At the DD-PBE0 + transition-state theory with r2SCAN prefactors level, the chlorine-on-oxygen substitutional defect in amorphous indium-gallium-zinc oxide (In:Ga:Zn molar ratio of 1:2:1) (average over sites) (remark: a learned potential made the glass; not checked against measurements; a lower hop is often missed; one hop doesn't show how mobile it is) shows a log10 of the lowest-barrier hop rate per second, charge +1, Cl moving to another site, at 100 °C of -16.6, a log10 of the lowest-barrier hop rate per second, charge +1, Cl moving to another site, at 250 °C of -8.2 and a log10 of the lowest-barrier hop rate per second, charge +1, Cl moving to another site, at 400 °C of -3.6. According to RPBE ΔSCF on r2SCAN+rVV10 geometries, a surface Ti atom (bonded to 5 N, and to N of the adsorbate; 0.1 Å below the adsorbate-free surface's top heavy atom; one of 2 alike) beside the adsorbed product of the step SiH2(NEt2)2 → SiH2(NEt2)* + NEt2* on clean (100) surface of TiN (adsorbed at a surface density of 0.86 × 10¹⁴ per cm²) (remark: its lab check passed, but had no case like this; the program warned about the relaxation's electronic state; its calibration, in a metal, may not carry over; the product may have lower forms) has a Ti 2p3/2 binding energy (referenced to the Fermi level, calibrated to one measured line) of 454.78 eV. At the RPBE on rescaled PBEsol geometries level, the solute Mn on the (110) surface of W (Im-3m) (unreconstructed, with the step along [1-11], on the vicinal (5 4 -1) surface with terraces 11.6 Å wide, one Mn per 8.2 Å of step, with Mn in place of a step-edge W atom) shows a Mn magnetic moment of 2.6 μB. According to r²SCAN, Y replacing Al neighboring C replacing Al in sapphire (alumina) (charge -1, C1 symmetry, local vibrational mode: the 2nd highest of 2 found about its light atoms) (remark: its lab check passed, but had no case like this; the structure may be metastable in r2SCAN; may lie within the host's longitudinal optical band) has a harmonic frequency ω of 903 cm⁻¹ and a harmonic vibrational wavenumber after ¹²C → ¹³C isotopic substitution of the defect's C of 888 cm⁻¹. According to RPBE//r2SCAN+rVV10, the reaction SnH4(g) → SnH3* + H* (dissociative adsorption) at the two atoms of one dimer (bare Ge and bare Ge) on Ge(001)-(2×1):Cl surface, apart from the reacting sites (2.56 nm² surface cell) (remark: not checked against measurements) has an adsorption energy before reaction (negative if bound) of -0.29 eV and a ΔE_rxn from the separated reactants to the product of -1.17 eV. According to LAK on r2SCAN geometries, an O atom (bonded to 4 In; 3.39 Å from the defect) at interstitial H (charge -1; as H on metal; nearest metals In at 1.8 Å, In at 2.1 Å, In at 2.8 Å, Ga at 3.1 Å and In at 3.2 Å) in amorphous In-Ga-Zn-O (In:Ga:Zn = 2:1:1) (remark: such values missed their lab check; a learned potential made the glass; usually not the lowest form at this charge) has an oxygen-17 quadrupolar coupling C_Q of -2.37 MHz. At the PBEsol level, the band of the bend of CH bonded to two C and Ir (mixed with the C-C stretch of CH bonded to two C and Ir; the 3rd highest in wavenumber of 6 such; 2 modes per cell) at the reacting site after the step RuCp2 → Ru(C5H5)* + C5H5* on (2×2)-O/Ir(111), 0.25 ML in fcc hollow sites (cell area 1.0 nm²) (remark: not checked against measurements; the product may have lower forms) shows an IR band intensity per simulation cell (electric field along the surface normal) of 0.0 km/mol. According to r²SCAN, oxygen vacancy in TaN(001)/amorphous SiO₂/TaN(001) capacitor stack with 4.0 nm⁻² of additional oxygen (interface #2, 5.8 Å from the electrode's outermost atomic layer, in amorphous SiO₂, CN = 2 (Si), 8.0×10¹³/cm²) (remark: one site in one model; not checked against measurements) has a formation energy with EF at the electrode Fermi level, relative to O₂ molecules of 5.05 eV, an O scavenging energy, site to electrode interstitial (negative if favorable) of 3.64 eV, an oxygen scavenging energy of this site, with the O filling an existing N vacancy of the electrode (negative = favorable) of 3.53 eV and an energy to move O from this site to the nearer interface (negative if favorable) of 1.31 eV.